DFT results

HfZrBeGe3Se in P4/nmm, compare: mixture by BEEF-vdW against the same mixture relaxed again → energy in BEEF-vdW above the mixture of its competing phases 43 meV per atom
Nb2Pd2Be15 in R-3m, compare: mixture by BEEF-vdW against the same mixture relaxed again → energy in BEEF-vdW above the mixture of its competing phases 60 meV per atom
La2LuZr4S10 in C2/m, compare: mixture by BEEF-vdW against the same mixture relaxed again → energy in BEEF-vdW above the mixture of its competing phases 28 meV per atom
ZrTaOs2 in Fm-3m, compare: mixture by BEEF-vdW against the same mixture relaxed again → energy in BEEF-vdW above the mixture of its competing phases 64 meV per atom
Y6Zr3N8F2 in R-3m, compare: mixture by BEEF-vdW against the same mixture relaxed again → energy in BEEF-vdW above the mixture of its competing phases 23 meV per atom